Calculated properties

formula & symmetry & system & functional & remark & result \\
\hline
gas-phase reaction Al(CH3CH(CH3)O)(CH3)2 + B(OH)(OSiH3)2 → Al(OB(OSiH3)2)(CH3)2 + CH3CH(CH3)OH & - & second reactant: a molecular model of boron's hydroxyl; surface modeled: silica & collision-limit rate theory on CCSD(T)//ωB97X-D3(BJ) & not checked against measurements; no saddle was found, and the real rate may be far lower; the pair has a much lower bound form, so the molecule may stay on the site instead; the new group bends back onto the metal, which a surface may not allow & log10 k∞ at 100 °C (upper limit, k∞ in cm³ molecule⁻¹ s⁻¹) -9.6; log10 k∞ at 200 °C (upper limit, k∞ in cm³ molecule⁻¹ s⁻¹) -9.6; log10 k∞ at 300 °C (upper limit, k∞ in cm³ molecule⁻¹ s⁻¹) -9.6; log10 k∞ at 400 °C (upper limit, k∞ in cm³ molecule⁻¹ s⁻¹) -9.6 \\
H-terminated Si(111) (one H per surface Si atom) & - & etch step (*Si)3Si• + SF4(g) → (*Si)3SiF + SF3(g) (the dangling bond taking F from SF4), cell area 1.15 nm² & HSE06-D3(BJ)//r2SCAN+rVV10 with a CCSD(T) cluster correction & not checked against measurements; a structure isn't fully relaxed & E(separated products) − E(separated reactants) -1.70 eV \\
w-Al0.67Sc0.33N with Mg at 12.5% of the metal sites and charge-balancing vacancies at 4.17% of the N sites & - & stress-free, single Al26Sc16Mg6N46 special quasirandom structure, lowest-barrier path found without constraints for polarization reversal in 48 formula units & r2SCAN+rVV10 & not checked against measurements; its saddle is one of uniform reversal & polarisation switching barrier 15.0 meV per formula unit \\
gaseous IrCl(CO)3 & - & 10 Pa in 100 Pa of N2 & unimolecular rate theory on r2SCAN-D4//PBE0-D3(BJ) & the same calculation in ωB97M-V missed its lab check on main-group rates & log10(k_max / s⁻¹) for total one-step unimolecular decomposition at 100 °C, with k_max an upper bound -3.7; log10(k_max / s⁻¹) for total one-step unimolecular decomposition at 200 °C, with k_max an upper bound 0.0; log10(k_max / s⁻¹) for total one-step unimolecular decomposition at 300 °C, with k_max an upper bound 2.2; log10(k_max / s⁻¹) for total one-step unimolecular decomposition at 400 °C, with k_max an upper bound 3.6; temperature where the upper bound to the summed rate of one-step unimolecular decomposition pathways equals 0.01 s⁻¹ 140 °C \\
dissociative electron ionisation of an isolated CFClI molecule giving neutral CClI, F⁺ and 2 outgoing electrons & - & - & ωB97M-V//ωB97X-D3(BJ) & not checked against measurements & thermochemical onset at 0 K 21.72 eV \\
the gas-phase dissociative electron attachment e⁻ + Ni(EtCp)(OH) → Ni(EtCp)⁻ + OH & - & - & B2GP-PLYP-D3(BJ)//ωB97X-D3(BJ) & not checked against measurements; a ground state's spin is unsure & thermochemical onset at 0 K 2.88 eV \\
gaseous TeMe(OSiMe3) & - & - & PBE0-D3(BJ) & - & dipole moment of the molecule, μ 1.38 D; HOMO level -5.78 eV; calculated ε_LUMO − ε_HOMO 4.45 eV; ZPVE 397.9 kJ mol⁻¹; standard molar entropy at 298 K 464 J/(mol K); calculated harmonic wavenumber of the strongest IR absorption band 913 cm-1 \\
an O vacancy with added H and F near the interface of amorphous SiO2 on amorphous InGaZnO4 (model 2) & - & 5.7 Å into the amorphous SiO2 from interface 1 & HISS & one site in one model; shallow levels aren't counted & stable charge q between the valence and conduction band edges of a-InGaZnO4 0.00 e \\
CoSi2 & Fm-3m & Mg on Si's site, rich limits set by the pure elements or spontaneous vacancies, ignoring other compounds & r2SCAN & not checked against measurements & dissolution energy of Mg from bulk Mg (Co-rich) 0.99 eV; dissolution energy of Mg from bulk Mg (Si-rich) 1.61 eV \\
hydroxylated bixbyite Y2O3(111) (3.1 bridging OH/nm²) after adsorption of 1.0 HF/nm² & - & 1.94 nm² supercell & r2SCAN+rVV10 & from a provisional projection & ICOHP_avg,before of retained Y–O back bonds for surface Y that ends up bonded to 1 added F -3.48 eV; average Y-O back-bond ICOHP after surface modification (unbroken bonds, surface Y with 1 added F) -3.20 eV \\
c-boron monophosphide & - & Al incorporated on the B sublattice (AlB), uncharged & PBEsol (partly with r2SCAN force constants) + T-matrix and Boltzmann transport & the same calculation in r2SCAN missed its lab check & critical defect density nc for a 10% loss of lattice thermal conductivity (LTC) at 300 K 2.9e+18 cm^-3; critical defect density nc for a 50% loss of lattice thermal conductivity (LTC) at 300 K 7e+19 cm^-3 \\
wurtzite-type Al0.67Sc0.33N(0001) capacitor with Si-terminated CoSi2(111) electrodes at zero bias & - & 8 cation planes thick, ordered alloy with zigzag chains of the rarer cation, fluorite-type CoSi2 strained to fit the film, abrupt single-domain model, at the interface that the polarization points toward & r2SCAN+rVV10 & not checked against measurements; an electrode reconstructed & interfacial separation (outermost film cations to first electrode plane) 2.37 Å; rumpling of the electrode's first atomic plane 0.21 Å; electrode Bader charge (half nearest the interface) -4.50 e/nm²; average atoms-in-molecules (AIM) charge q(N) of the film's outermost nitrogen -2.22 e; max. height of film N above the film's terminating cation layer -0.50 Å \\
attack by two HF(aq) on the SiN_x model cluster Si(NHSiH3)3-NH2 with rupture of the Si–N bond & - & extra explicit H2O: 3, etchant: 1 mol/L, preassociated, mechanism: associative & ωB97M-V/SMD//B3LYP-D4 & this method missed its lab check & relative electronic energy of the pre-reactive complex (separated reactants set to zero) -76.0 kJ mol⁻¹; electronic energy ΔE of the first TS (formation of the silicon-fluorine bond) with the isolated reactants as zero -66.3 kJ mol⁻¹; relative electronic energy of the adduct intermediate (separated reactants set to zero) -121.6 kJ mol⁻¹; electronic energy of the silicon–nitrogen bond cleavage transition state (TS2) referenced to the infinitely separated reactants -86.1 kJ mol⁻¹; Eel(product complex) − Eel(separated reactants) -176.5 kJ mol⁻¹ \\
interstitial oxygen in amorphous Ga2O3 & - & site optimized at q = 0 to a peroxide unit, with Ga neighbors 1.97 and 2.01 Å from one O and 1.88 and 2.12 Å from the other & r2SCAN & a learned potential made the glass; not checked against measurements, and a related check on crystals missed; a single hole may be bound too weakly; one site in one model & acceptor level (0/1−) below Ec 1.20 eV; double acceptor level (1−/2−) below Ec 1.96 eV; acceptor level (0/1−) above Ev 1.30 eV; double acceptor level (1−/2−) above Ev 0.54 eV \\
NH3-mediated Si–O bond cleavage of Si(OH)3-OH in water & - & 3 additional explicit water molecules, 1 M etchant, associative mechanism & PBE0-D3(BJ)/SMD//B3LYP-D4 & this method missed its lab check & free energy of the pre-reaction complex with respect to the isolated reactants at 25 °C 6.8 kJ mol⁻¹; free energy of the Si–N bond-forming transition state TS1 relative to the isolated reactants at 25 °C 57.5 kJ mol⁻¹; ΔG of the first intermediate (adduct) vs. separated reactants at 25 °C 41.9 kJ mol⁻¹; Gibbs free energy of the second intermediate (adduct) relative to the separated reactants at 25 °C 103.5 kJ mol⁻¹; ΔGPC relative to isolated reactants (T = 25 °C) 45.4 kJ mol⁻¹ \\
H scission step SiHOC(CH3)(CHC(CH3)(O))* → SiOC(CH3)(CHC(CH3)(O))* + H* on the (111) facet of Cu & - & - & rev-vdW-DF2 & not checked against measurements & ΔE_rxn (species adsorbed separately) 0.19 eV \\
CN-covered Mo(111) & - & supercell area of 1.2 nm² & rev-vdW-DF2 & - & integral formation energy per adsorbate at 0.8 nm⁻² coverage, vs. CH4(g), NH3(g) and H2(g) 0.59 eV; integral formation energy per adsorbate at 3.3 nm⁻² coverage, vs. CH4(g), NH3(g) and H2(g) 0.46 eV; integral formation energy per adsorbate at 5.8 nm⁻² coverage, vs. CH4(g), NH3(g) and H2(g) 0.68 eV; integral formation energy per adsorbate at 7.5 nm⁻² coverage, vs. CH4(g), NH3(g) and H2(g) 0.82 eV; integral formation energy per adsorbate at 9.2 nm⁻² coverage, vs. CH4(g), NH3(g) and H2(g) 1.15 eV \\
gas-phase reaction MoOF4 + Si(NH2)(OSiH3)3 → MoO(NHSi(OSiH3)3)F3 + HF & - & second reactant: a molecular model of an amino group on oxide; surface modeled: silicon oxynitride & transition-state theory with Eckart tunneling on r2SCAN-D4//ωB97X-D3(BJ) & not checked against measurements & decadic logarithm of the reaction rate constant in cm³ per molecule per second at 100 °C in the high-pressure limit -19.0; decadic logarithm of the reaction rate constant in cm³ per molecule per second at 200 °C in the high-pressure limit -18.4; decadic logarithm of the reaction rate constant in cm³ per molecule per second at 300 °C in the high-pressure limit -17.9; decadic logarithm of the reaction rate constant in cm³ per molecule per second at 400 °C in the high-pressure limit -17.6 \\
wurtzite-type ZnO(0001) capacitor with N-terminated TaN(111) electrodes at zero bias & - & single-domain film of 8 cation layers, sharp interfaces, rocksalt TaN electrodes strained to the film lattice & LDA on r2SCAN+rVV10 geometries & not checked against measurements; an electrode reconstructed; sensitive to the k-mesh; carriers spilled into the film in r2SCAN+rVV10, so barriers and fields reflect a pinned band edge, not the interface & internal electric field along the film normal (positive along the polarization) 3.2 MV/cm \\
TiN (titanium(III) nitride) & Fm-3m & Cl interstitial (Cl_i), Cl_N plus the kicked-out N atom, p_HCl = p_H2 = 1 bar, competing compounds not considered & r2SCAN & not checked against measurements; the small cell strains the interstitial, raising its energy & log10 of the chlorine solubility (atoms per host atom) at 100 °C -132.0; log10 of the chlorine solubility (atoms per host atom) at 400 °C -75.2; log10 of the chlorine solubility (atoms per host atom) at 800 °C -48.7 \\
low-cristobalite SiO2 (101) facet carrying trimethylsilyloxy groups at 2.4/nm² and OH at 2.4/nm² & - & reacted CF2 (turned into CHF2 (with H from the slab, on C)), adsorbate coverage of 0.61 per nm² & r2SCAN on r2SCAN+rVV10 geometries & one of several forms of this termination; other products may be lower & adsorbate-induced vacuum level shift relative to the adsorbate-free surface -0.17 eV \\
gaseous Ru(cod)⁻ & - & doublet, anion of: (1,5-cyclooctadiene)ruthenium & ωB97X-D3(BJ) & more diffuse functions might bind the anion more & Ru partial atomic charge (Hirshfeld) -0.28 e; Hirshfeld charge on the 1,5-cyclooctadiene ligand -0.71 e; Ru Hirshfeld spin population 0.86; Hirshfeld spin population on the 1,5-cyclooctadiene ligand 0.14 \\
wurtzite GaN with B on 4.17% of the cation sites & - & (0001) film at +3% biaxial strain, one quasi-random Ga46B2N48 cell & PBEsol & the same calculation in r2SCAN+rVV10 missed its lab check & ordinary component of the high-frequency dielectric tensor, E ⊥ c 6.17; optical dielectric constant along the c-axis 6.12 \\
bare Ru(0001) & - & reaction Hf(NMe2)4 → C8H23HfN4* + H* (by C-H scission; Hf(NMe2)4 = tetrakis(dimethylamido)hafnium) at a full inhibitor layer of butylamine (bound by BuNH2 → C4H10N* + ½ H2; 2.5 per nm²), 1.57 nm² cell & rev-vdW-DF2//r2SCAN+rVV10 & not checked against measurements & ETS relative to the separated reactants 0.38 eV; activation energy Ea referenced to the adsorbed state 1.22 eV; change in transition-state energy due to the inhibitor (inhibited − uninhibited, most favorable site on each) 3.22 eV; final-state energy with products adsorbed, relative to reactants at infinite separation -0.22 eV \\
reaction cyclo[C(CCH2)CCHCHCH]* → cyclo[C(C)CCHCHCH]* + CH2* on Ni/Si-terminated NiSi(111) & - & - & rev-vdW-DF2 & this method missed its lab check; the barrier may be too low, as DFT didn't follow the whole path & forward barrier Ea,fwd, referenced to the adsorbed reactant 1.54 eV \\
gas-phase reaction GaHEt2 → GaHEt + Et & - & - & a collision-limit estimate on ωB97M-V//PBE0-D3(BJ) & not checked against measurements & maximum possible log10 k∞ at 200 °C, k∞ in s⁻¹ -12.5; maximum possible log10 k∞ at 300 °C, k∞ in s⁻¹ -6.8; maximum possible log10 k∞ at 400 °C, k∞ in s⁻¹ -2.9 \\
(0001) surface of graphite & - & one impact of a neutral 14 eV Ar atom, target at 0 K, bombarded at 60° to the normal, line of incidence 1.38 and 1.31 Å from two C atoms in the top surface plane, depth zero at the highest host atom, negative on the vacuum side & r2SCAN molecular dynamics & one trajectory, not a mean & change in potential energy ΔU at t = 1.3 fs -0.03 eV; change in potential energy ΔU at t = 9.2 fs 0.01 eV; change in potential energy ΔU at t = 17.1 fs 0.20 eV; change in potential energy ΔU at t = 25.1 fs 0.74 eV; change in potential energy ΔU at t = 33.4 fs 1.64 eV; change in potential energy ΔU at t = 42.1 fs 2.57 eV \\
1L ZrSe2 on 1L GaSe with parallel alignment and AbbA-CaB stacking order & - & site order bottom to top, uppercase = anion, coherently strained layers & LDA & not checked against measurements & energy measured from the AbbA BcA stacking sequence 24.64 meV per unit cell; vertical distance between the nearest atomic planes of adjacent layers 3.052 Å; electrostatic potential difference (vacuum above minus vacuum below) 14.0 mV; interlayer shear mode of rigid layers 10.8 cm-1; rigid-layer breathing mode frequency 28.5 cm-1 \\
4H-carborundum & P63mc & Al incorporated on the C sublattice (AlC), 4H polytype, C(h) site, q = -1, no phonon-carrier scattering, defect concentration 1×10²⁰ cm⁻³, directionally averaged & HSE06 (partly with r2SCAN force constants) + T-matrix and Boltzmann transport & the same calculation in r2SCAN missed its lab check on dopants that give free carriers; the defect's scattering is probably a little low; from a small supercell, whose images affect the defect strongly & lattice thermal conductivity (LTC) at T = 200 K 373 W m⁻¹ K⁻¹; lattice thermal conductivity (LTC) at T = 400 K 154 W m⁻¹ K⁻¹; lattice thermal conductivity (LTC) at T = 600 K 103 W m⁻¹ K⁻¹ \\
a-Al2O3 (7.2 OH/nm²) & - & reaction O-H* + Mo(PhEt)2 → O-Mo(PhEt)(PhEt·H)* (Mo(PhEt)2 = bis(ethylbenzene)molybdenum) at a full inhibitor layer of acetic acid (bound by AcOH + OH* → C2H3O2* + H2O; 5.4 per nm²), surface cell area 1.11 nm² & rev-vdW-DF2//r2SCAN+rVV10 & not checked against measurements; a spectator ligand has slipped on or left its metal; one patch of a glass that a learned potential made; the reference layer relaxed to a lower form; the slab has a lower form & final-state energy with products adsorbed, relative to reactants at infinite separation 2.60 eV \\
CH_ads + O_ads → OH_ads + C_ads on the (111) surface of nickel & - & - & RPBE//rev-vdW-DF2 & - & transition-state energy relative to the separately adsorbed reactants 1.88 eV \\
RuF3⁻ + NH2⁺ ion-pair channel of gas-phase RuF3(NH2) under electron impact & - & - & PBE0-D3(BJ)//ωB97X-D3(BJ) & not checked against measurements; a ground state's spin is unsure & thermochemical onset at 0 K 10.80 eV \\